Calculated properties

| Compound | Symmetry | Theory | Result |
|---|---|---|---|
| La3Cu3Al | Cmcm | r²SCAN | average partial charge on lanthanum by Bader partitioning 1.13 e; average partial charge on copper by Bader partitioning -1.11 e; average partial charge on aluminum by Bader partitioning -0.09 e |
| LaCrMnC2 | I-4m2 | r²SCAN | average partial charge on lanthanum by Bader partitioning 1.52 e; average partial charge on chromium by Bader partitioning 1.01 e; average partial charge on manganese by Bader partitioning 0.75 e; average partial charge on carbon by Bader partitioning -1.64 e |
| CaMnIrP₂ | I4̄m2 | r²SCAN | average partial charge on calcium by Bader partitioning 1.39 e; average partial charge on manganese by Bader partitioning 0.77 e; average partial charge on iridium by Bader partitioning -0.77 e; average partial charge on phosphorus by Bader partitioning -0.70 e |
| Cr2Mn2Fe2GeSi | P-4m2 | r²SCAN | average partial charge on chromium by Bader partitioning 0.53 e; average partial charge on manganese by Bader partitioning 0.32 e; average partial charge on iron by Bader partitioning -0.03 e; average partial charge on germanium by Bader partitioning -0.86 e; average partial charge on silicon by Bader partitioning -0.77 e |
| CaAu₄Zn₂Al | R3̄m | r²SCAN | average partial charge on calcium by Bader partitioning 1.45 e; average partial charge on gold by Bader partitioning -1.08 e; average partial charge on zinc by Bader partitioning 0.45 e; average partial charge on aluminum by Bader partitioning 1.96 e |
| MnVF6 | P-1 | r²SCAN+U | average partial charge on manganese by Bader partitioning 1.73 e; average partial charge on vanadium by Bader partitioning 2.45 e; average partial charge on fluorine by Bader partitioning -0.70 e |
| Zr3IrS | Cmcm | r²SCAN | average partial charge on zirconium by Bader partitioning 1.45 e; average partial charge on iridium by Bader partitioning -2.64 e; average partial charge on sulfur by Bader partitioning -1.69 e |
| Pd₁₃In₉ | C2/m | r²SCAN | average partial charge on palladium by Bader partitioning -0.47 e; average partial charge on indium by Bader partitioning 0.68 e |
| Fr₃PuO₄(OH)₂·3H₂O | C2/c | r²SCAN+U | average partial charge on francium by Bader partitioning 0.91 e; average partial charge on plutonium by Bader partitioning 2.75 e; average partial charge on oxygen by Bader partitioning -1.14 e; average partial charge on hydrogen by Bader partitioning 0.60 e |
| CsCl-type strontium telluride | Pm3̄m | r²SCAN+rVV10 | average partial charge on strontium by Bader partitioning 1.47 e; average partial charge on tellurium by Bader partitioning -1.47 e |
| RhPtSb | F4̄3m | r²SCAN | average partial charge on rhodium by Bader partitioning -0.23 e; average partial charge on platinum by Bader partitioning -0.63 e; average partial charge on antimony by Bader partitioning 0.86 e |
| BaIn₃ | P6₃/mmc | r²SCAN | average partial charge on barium by Bader partitioning 1.21 e; average partial charge on indium by Bader partitioning -0.40 e |
| Ta₂IrPd₆ | C2/m | r²SCAN | average partial charge on tantalum by Bader partitioning 1.58 e; average partial charge on iridium by Bader partitioning -0.81 e; average partial charge on palladium by Bader partitioning -0.39 e |
| Cs2RuO2F4 | C2/m | r²SCAN | average partial charge on cesium by Bader partitioning 0.94 e; average partial charge on ruthenium by Bader partitioning 2.39 e; average partial charge on oxygen by Bader partitioning -0.73 e; average partial charge on fluorine by Bader partitioning -0.70 e |
| Y₂Ti₂Ge₂N | I4/mmm | r²SCAN | average partial charge on yttrium by Bader partitioning 1.61 e; average partial charge on titanium by Bader partitioning 1.39 e; average partial charge on germanium by Bader partitioning -2.06 e; average partial charge on nitrogen by Bader partitioning -1.88 e |
| Cd₃(CO₃)(SeO₃)(OH)₂ | Pnma | r²SCAN+rVV10 | average partial charge on cadmium by Bader partitioning 1.40 e; average partial charge on hydrogen by Bader partitioning 0.57 e; average partial charge on carbon by Bader partitioning 2.34 e; average partial charge on selenium by Bader partitioning 2.05 e; average partial charge on oxygen by Bader partitioning -1.21 e |